(101) surface of α-cristobalite SiO2 with 4.9 Q³ silanols/nm², band of the bend of NH bonded to Hf and N (the lower in wavenumber of 2 such; one mode per cell) at the reacting site after the step O-HfCl3* + Me2NNH2 → O-HfCl2(NHNMe2)* + HCl (earlier: HfCl4 binds at O-H and loses Cl as HCl), 1.6 nm² cell by DFT-PBEsol (remark: not checked against measurements; the product may have lower forms; less sure, as it couples to atoms that were held; rough, from few k-points) → in-plane infrared intensity Ix + Iy per cell 0.1 km/mol
otherwise H-terminated Si(110), band of the Si-Cl stretch of Cl bonded to Si (mixed with the motion of the slab's own bonds; one mode per cell) at the reacting site after the step SiCl4(g) → SiCl3* + Cl* (at two bonded surface atoms (bare Si and bare Si)), 1.3 nm² cell by rev-vdW-DF2 (remark: not checked against measurements; the product may have lower forms) → IR intensity per cell from the dynamic dipole normal to the surface 0.0 km/mol